Simulation summary

Crystal & Symmetry & Case & Method & Remark & Isotropic hyperfine coupling constant of ⁶⁷Zn [MHz] & ⁶⁷Zn dipolar hyperfine coupling T (A∥ = a$_{iso}$ + 2T) [MHz] \\
\hline
ZnO (zinc(II) oxide) & - & zinc vacancy neighboring gallium on the zinc site, charge +1, spin 1, about Cs symmetry, nucleus: Zn with 4 O at 1.94 to 2.00 Å, 2.0 Å from the atom with the most spin, mean of 2 alike, the lower in isotropic coupling's size of 2 such & HSE06 & the isotropic part lacks core polarization & -9.24 & -0.86 \\
InGaZnO$_{4}$ (IGZO) & #10 & nitrogen on the oxygen site, Ga and Zn ordered in rows, charge 0, spin 1/2, on the O site with 2 Ga and 2 Zn at a mean 2.03 Å, about Cs symmetry, nucleus: Zn with 1 N at 1.98 Å and 3 O at 1.98 to 2.00 Å, 1.98 Å from the atom with the most spin & DD-PBE0 on HSE06 geometries & the isotropic part lacks core polarization & -23.2 & -1.39 \\